Q: What does RPBE give for the O interstitial solute at the 22° (10 9̄ 1̄ 7)/(5 1̄1 6 7) asymmetric GB in hcp-Ru (MLIP stability rank 100/136 (rank 1 most stable), solute coverage 0.84 atoms/nm²) (remark: not checked against measurements)?
A: The segregation energy vs. lowest-energy bulk site in Ru (E_seg < 0: bound) is -0.51 eV.